First-principles data

DFT-PBE run on inverse spinel MgGa2O4 (Imma, orthorhombic) finished: ΔH_f = -2.1 eV per atom
DFT-PBE run on A-type La2O3 finished: static k value = 31 [experiment: static permittivity 30 (approximate)]
r2SCAN+D3(BJ) run on SnO (Pmn21, orthorhombic), +5.4% shear strain between [001] and [100] finished: computed direct band gap = 2.182 eV [experiment: unstrained SnO (P4/nmm): smallest direct gap 2.27 eV]
DFT-r2SCAN run on TiTe2 (Pa-3, cubic), on the lattice of HfTe2 finished: mean nearest-neighbour (NN) spacing = 2.912 angstrom, mean bond length between the Ti site and its 6 nearest neighbours = 2.959 angstrom